{"formula": "Pt2GeTe", "sg": "Pmc21", "xc": "Meep, on r2SCAN", "contrast for dense lines and spaces on the mask [%]": 94.7, "mask-induced best-focus difference between two pitches [nm]": 7.8}
{"formula": "Ta4BeSe4S4", "sg": "F-43m", "xc": "Meep, on r2SCAN", "contrast for dense lines and spaces on the mask [%]": 96.3, "mask-induced best-focus difference between two pitches [nm]": 5.4}
{"formula": "Co5GaB2", "sg": "I4/mcm", "xc": "Meep, on r2SCAN", "contrast for dense lines and spaces on the mask [%]": 97.9, "mask-induced best-focus difference between two pitches [nm]": 5.6}
{"formula": "Re2Nb8O7", "sg": "P4/mmm", "xc": "Meep, on r2SCAN", "contrast for dense lines and spaces on the mask [%]": 93.7, "mask-induced best-focus difference between two pitches [nm]": 8.1}
{"formula": "BaIr2P2", "sg": "I4/mmm", "xc": "Meep, on r2SCAN", "contrast for dense lines and spaces on the mask [%]": 97.3, "mask-induced best-focus difference between two pitches [nm]": 5.6}
{"formula": "Sn5S6", "sg": "C2/m", "xc": "Meep, on r2SCAN+rVV10", "contrast for dense lines and spaces on the mask [%]": 93.4, "mask-induced best-focus difference between two pitches [nm]": 11.3}
{"formula": "HfIr6InB", "sg": "P4/mmm", "xc": "Meep, on r2SCAN", "contrast for dense lines and spaces on the mask [%]": 95.8, "mask-induced best-focus difference between two pitches [nm]": 6.0}
{"formula": "Sn3Pt2Li", "sg": "P63/mmc", "xc": "Meep, on r2SCAN", "contrast for dense lines and spaces on the mask [%]": 92.9, "mask-induced best-focus difference between two pitches [nm]": 10.4}
{"formula": "Lu2Ir5InB2", "sg": "Cmmm", "xc": "Meep, on r2SCAN", "contrast for dense lines and spaces on the mask [%]": 96.8, "mask-induced best-focus difference between two pitches [nm]": 5.1}
{"formula": "BaRe2Os2B4", "sg": "P-4", "xc": "Meep, on r2SCAN", "contrast for dense lines and spaces on the mask [%]": 96.2, "mask-induced best-focus difference between two pitches [nm]": 6.1}
{"formula": "BiRhMg", "sg": "P21/c", "xc": "Meep, on r2SCAN+rVV10", "contrast for dense lines and spaces on the mask [%]": 93.0, "mask-induced best-focus difference between two pitches [nm]": 10.8}
{"formula": "B2 CoAl", "sg": "Pm-3m", "xc": "Meep, on r2SCAN", "contrast for dense lines and spaces on the mask [%]": 98.0, "mask-induced best-focus difference between two pitches [nm]": 6.1}